Q: What does r2SCAN give for Bi2InO4Br (space group P4/mmm)?
A: The electrons per atom (filled shells, In 5p) is 0.7, the band centre from the valence band top (filled shells, In 5p) is -3.61 eV, the electrons per atom (filled shells, O 2p) is 4.9, the band centre from the valence band top (filled shells, O 2p) is -2.74 eV, the electrons per atom (filled shells, Br 4p) is 5.5 and the band centre from the valence band top (filled shells, Br 4p) is -1.85 eV.

Q: What does r2SCAN give for monoclinic Ni<sub>2</sub>PtCu<sub>2</sub>Zn<sub>2</sub> (space group C2/m)?
A: The electrons per atom (filled shells, Zn 3d) is 10 and the band centre from the Fermi level (filled shells, Zn 3d) is -7.60 eV.

Task: estimate the r2SCAN+rVV10 result for monoclinic C<sub>17</sub>H<sub>20</sub>Br<sub>2</sub>O (space group P2<sub>1</sub>).
Answer: electrons per atom (filled shells, Br 4p) 5.1 and band centre from the valence band top (filled shells, Br 4p) -2.33 eV

Q: What does r2SCAN give for tetragonal Cu<sub>2</sub>InGaSe<sub>4</sub> (space group I-42m)?
A: The electrons per atom (filled shells, Cu 3d) is 9.8, the band centre from the valence band top (filled shells, Cu 3d) is -1.87 eV, the electrons per atom (filled shells, In 5s) is 1.1, the band centre from the valence band top (filled shells, In 5s) is -6.66 eV, the electrons per atom (filled shells, In 5p) is 1.5 and the electrons per atom (filled shells, Ga 4s) is 1.1.

Q: What does r2SCAN give for cubic Sr<sub>2</sub>HfSnO<sub>6</sub> (space group Fm-3m)?
A: The electrons per atom (filled shells, Hf 5d) is 1.8, the band centre from the valence band top (filled shells, Hf 5d) is -3.00 eV, the electrons per atom (filled shells, Sn 5s) is 0.6, the band centre from the valence band top (filled shells, Sn 5s) is -6.36 eV, the electrons per atom (filled shells, Sn 5p) is 0.9 and the band centre from the valence band top (filled shells, Sn 5p) is -3.86 eV.

Q: What does r2SCAN give for SrCdSi (space group P63/mmc)?
A: The electrons per atom (filled shells, Cd 4d) is 9.9, the band centre from the Fermi level (filled shells, Cd 4d) is -9.69 eV, the electrons per atom (filled shells, Si 3p) is 4.2 and the band centre from the Fermi level (filled shells, Si 3p) is -2.21 eV.

Task: estimate the r2SCAN result for orthorhombic La<sub>4</sub>Ni<sub>3</sub>Ru (space group Pmm2).
Answer: electrons per atom (filled shells, La 5d) 2.3, band centre from the Fermi level (filled shells, La 5d) -1.98 eV, electrons per atom (filled shells, La 4f) 0.2, band centre from the Fermi level (filled shells, La 4f) -1.49 eV, electrons per atom (filled shells, Ni 3d) 8.9 and band centre from the Fermi level (filled shells, Ni 3d) -1.80 eV

Task: estimate the r2SCAN result for tetragonal TaCu<sub>3</sub>Zn<sub>2</sub> (space group P4/mmm).
Answer: electrons per atom (filled shells, Ta 5d) 4.3, band centre from the Fermi level (filled shells, Ta 5d) -2.25 eV, electrons per atom (filled shells, Cu 3d) 9.7, band centre from the Fermi level (filled shells, Cu 3d) -3.39 eV, electrons per atom (filled shells, Zn 3d) 10 and band centre from the Fermi level (filled shells, Zn 3d) -7.65 eV

Q: What does r2SCAN give for orthorhombic CoNiRh (space group Imm2)?
A: The electrons per atom (filled shells, Co 3d) is 7.6, the band centre from the Fermi level (filled shells, Co 3d) is -2.93 eV, the electrons per atom (filled shells, Ni 3d) is 8.8, the band centre from the Fermi level (filled shells, Ni 3d) is -2.20 eV, the electrons per atom (filled shells, Rh 4d) is 8.4 and the band centre from the Fermi level (filled shells, Rh 4d) is -3.10 eV.

Q: What does r2SCAN give for YPtSi (space group I41md)?
A: The electrons per atom (filled shells, Y 4d) is 1.9, the band centre from the Fermi level (filled shells, Y 4d) is -2.70 eV, the electrons per atom (filled shells, Pt 5d) is 9.0, the band centre from the Fermi level (filled shells, Pt 5d) is -4.04 eV, the electrons per atom (filled shells, Si 3p) is 3.1 and the band centre from the Fermi level (filled shells, Si 3p) is -3.19 eV.

Q: What does r2SCAN+rVV10 give for orthorhombic PtAu<sub>2</sub>Bi<sub>4</sub> (space group Cmmm)?
A: The electrons per atom (filled shells, Pt 5d) is 9.1, the band centre from the Fermi level (filled shells, Pt 5d) is -3.39 eV, the electrons per atom (filled shells, Au 5d) is 9.6, the band centre from the Fermi level (filled shells, Au 5d) is -4.78 eV, the electrons per atom (filled shells, Bi 6s) is 1.9 and the band centre from the Fermi level (filled shells, Bi 6s) is -11.03 eV.

Task: estimate the r2SCAN+rVV10 result for orthorhombic TlGaOSe (space group Pca2<sub>1</sub>).
Answer: electrons per atom (filled shells, Ga 4p) 0.9, band centre from the valence band top (filled shells, Ga 4p) -4.88 eV, electrons per atom (filled shells, O 2p) 4.9, band centre from the valence band top (filled shells, O 2p) -5.12 eV, electrons per atom (filled shells, Se 4p) 4.5 and band centre from the valence band top (filled shells, Se 4p) -2.15 eV

Q: What does r2SCAN+rVV10 give for rhombohedral TlPuS<sub>2</sub> (space group R-3m)?
A: The electrons per atom (filled shells, Tl 6s) is 1.9, the band centre from the valence band top (filled shells, Tl 6s) is -5.16 eV, the electrons per atom (filled shells, Tl 6p) is 0.9, the electrons per atom (filled shells, Pu 6d) is 2.0, the electrons per atom (filled shells, Pu 5f) is 5.3 and the band centre from the valence band top (filled shells, Pu 5f) is -1.01 eV.

Q: What does r2SCAN give for Hf3NiIr2ZnGa2 (space group Amm2)?
A: The electrons per atom (filled shells, Zn 3d) is 9.9, the band centre from the Fermi level (filled shells, Zn 3d) is -7.18 eV, the electrons per atom (filled shells, Ga 4s) is 1.1, the band centre from the Fermi level (filled shells, Ga 4s) is -6.99 eV, the electrons per atom (filled shells, Ga 4p) is 2.5 and the band centre from the Fermi level (filled shells, Ga 4p) is -3.29 eV.

Task: estimate the r2SCAN result for tetragonal Li<sub>2</sub>PaUN<sub>4</sub> (space group I-4m2).
Answer: electrons per atom (filled shells, U 5f) 2.6, band centre from the valence band top (filled shells, U 5f) -1.89 eV, electrons per atom (filled shells, N 2p) 3.9 and band centre from the valence band top (filled shells, N 2p) -3.40 eV

Task: estimate the r2SCAN result for YPtIn (space group P-62m).
Answer: electrons per atom (filled shells, Y 4d) 2.0, band centre from the Fermi level (filled shells, Y 4d) -2.55 eV, electrons per atom (filled shells, Pt 5d) 9.0, band centre from the Fermi level (filled shells, Pt 5d) -3.36 eV, electrons per atom (filled shells, In 5s) 1.1 and band centre from the Fermi level (filled shells, In 5s) -5.96 eV